Cu5Pt2Rh [I4/mmm] by r2SCAN+D3(BJ) → density of states within about 0.4 eV of the Fermi energy 0.788 states/eV per atom
Au2Ag7InSn2 [Amm2] by r2SCAN → density of states within about 0.4 eV of the Fermi energy 0.298 states/eV per atom
FeSi [Pm-3m], substitutional gallium impurity at the iron site, on 1 of 16 sublattice sites by EV93 → density of states within about 0.4 eV of the Fermi energy 0.665 states/eV per atom
Cu2SrO3 [Cmmm], substitutional hydrogen impurity at the oxygen site (6-fold site), on 1 of 18 sublattice sites by HSE06 (remark: doubtful: the cell isn't fully relaxed) → density of states within about 0.4 eV of the Fermi energy 0.237 states/eV per atom
Cr4TiHf [F-43m], neutral hafnium on the chromium site, 24-site supercell by SCAN → density of states within about 0.4 eV of the Fermi energy 0.768 states/eV per atom
W3GeSi5 [Fmm2], substitutional indium impurity at the silicon site (next to 1 Ge, 4 Si and 5 W), on 1 of 15 sublattice sites by r2SCAN+D3(BJ) → density of states within about 0.4 eV of the Fermi energy 0.194 states/eV per atom
Y3RhPd2InSn2 [Cm] by PBEsol → density of states within about 0.4 eV of the Fermi energy 0.538 states/eV per atom
FeY8Sb3Te4 [R-3m] by SG4 → density of states within about 0.4 eV of the Fermi energy 0.567 states/eV per atom
Pd3Pt2Fe3 [P-4m2], substitutional zinc impurity at the platinum site (next to 4 Fe and 8 Pd), 25% Zn substitution by WC → density of states within about 0.4 eV of the Fermi energy 0.872 states/eV per atom, spin polarization near E_F -51.15 %, total spin magnetic moment of the cell 20.12 Bohr magnetons, maximum site-projected spin moment 2.981 Bohr magnetons
Nb5Se2 [I4/mmm] by r2SCAN+D3(BJ)-ATM → density of states within about 0.4 eV of the Fermi energy 0.688 states/eV per atom
InCu8Mg3 [Cm] by r2SCAN → density of states within about 0.4 eV of the Fermi energy 0.382 states/eV per atom
3R-NbSe2, substitutional tantalum impurity at the niobium site, 8.33% Ta substitution by rVV10 (remark: doubtful: the cells may differ in a second way, such as a distortion that only some of them made, so their differences needn't come from the stated change) → density of states within about 0.4 eV of the Fermi energy 0.711 states/eV per atom
Ti2CSb [R-3m] by HSE06 → density of states within about 0.4 eV of the Fermi energy 0.647 states/eV per atom
CuScMg2 [C2/m], substitutional cadmium impurity at the magnesium site (12-fold site), on 1 of 16 sublattice sites by HSE06 → density of states within about 0.4 eV of the Fermi energy 0.553 states/eV per atom
ZnZr4O2 [P21/m], neutral zinc self-interstitial, 28-site supercell by PBEsol → density of states within about 0.4 eV of the Fermi energy 0.522 states/eV per atom
gamma AlTi, substitutional rhodium impurity at the titanium site, 12.5% Rh substitution by r2SCAN → density of states within about 0.4 eV of the Fermi energy 0.825 states/eV per atom
InSr2BaO [P4/mmm], neutral oxygen monovacancy, 30-site supercell by PBEsol → density of states within about 0.4 eV of the Fermi energy 0.724 states/eV per atom
HgCdO2 [Pmmn] by rev-vdW-DF2 → density of states within about 0.4 eV of the Fermi energy 0.328 states/eV per atom
Rh2CaGe2 [I4/mmm], substitutional sodium impurity at the calcium site, on 1 of 5 sublattice sites by HSE06 → density of states within about 0.4 eV of the Fermi energy 0.243 states/eV per atom
Al4Co2RhIr [P4/mmm] by vdW-DF-cx → density of states within about 0.4 eV of the Fermi energy 0.380 states/eV per atom, spin polarization near E_F 5.18 %, maximum site-projected spin moment 0.221 Bohr magnetons
Ni9Zr2Y [P4/mmm] by PBEsol (remark: doubtful) → density of states within about 0.4 eV of the Fermi energy 0.463 states/eV per atom
Sn5Ge7 [P3], substitutional bismuth impurity at the tin site (next to 1 Ge and 3 Sn), on 1 of 15 sublattice sites by HSE12s → density of states within about 0.4 eV of the Fermi energy 0.167 states/eV per atom
La5Pb3Sb [P63/mcm], Sn substituting for Pb, 8.33% Sn by LDA → density of states within about 0.4 eV of the Fermi energy 0.849 states/eV per atom
Mo3Ta3Hf2C8 [P1], neutral tantalum on the hafnium site (site 1 of 2), 32-site supercell by r2SCAN (remark: doubtful: the cells may differ in a second way, such as a distortion that only some of them made, so their differences needn't come from the stated change) → density of states within about 0.4 eV of the Fermi energy 0.266 states/eV per atom
AuSrSbSe3 [P21/m], neutral gold monovacancy, 24-site supercell by r2SCAN+rVV10 → density of states within about 0.4 eV of the Fermi energy 0.098 states/eV per atom
SnGa2ZnSr [Imm2] by PBEsol → density of states within about 0.4 eV of the Fermi energy 0.236 states/eV per atom
Cu5Ni2Pt [Pbam] by r2SCAN+SOC → density of states within about 0.4 eV of the Fermi energy 0.743 states/eV per atom
BiMg15 [P-6m2] by r2SCAN → density of states within about 0.4 eV of the Fermi energy 0.405 states/eV per atom
Zn12ZrHfY2 [P-6m2] by PBEsol → density of states within about 0.4 eV of the Fermi energy 0.428 states/eV per atom, mixing energy relative to YZrZn6 and YHfZn6 in the P-6m2 structure -0.007 meV per atom
Al5Ni4Co3Ti2 [P4mm] by rSCAN → density of states within about 0.4 eV of the Fermi energy 0.650 states/eV per atom
Ti2Sn3SSe9 [P1], P substituting for Se (site 6 of 9), 1 in 18 by rVV10 → density of states within about 0.4 eV of the Fermi energy 0.468 states/eV per atom
AgMgBaGe2 [I-4m2], substitutional tin impurity at the germanium site, on 1 of 10 sublattice sites by AM05 → density of states within about 0.4 eV of the Fermi energy 0.294 states/eV per atom